Simulation summary

PBEsol predicts that the (110) surface of B2 CaCd [Pm-3m] (10.7 Å film) has a surface energy γ of 0.71 J m⁻².

LDA gives LiNbO3-type ZnSnO3 (11-20) (d_slab = 10.7 Å) (remark: doubtful: it includes the strain energy of another functional's geometry) a surface energy γ of 1.79 J m⁻².

PBEsol gives B1 MgSe (110) (d_slab = 7.8 Å) a surface energy γ of 0.76 J m⁻².

rev-vdW-DF2 predicts that the (100) surface of Co2GeSi [P21] (9.1 Å film) (remark: doubtful: it includes the strain energy of another functional's geometry) has a surface energy γ of 1.74 J m⁻².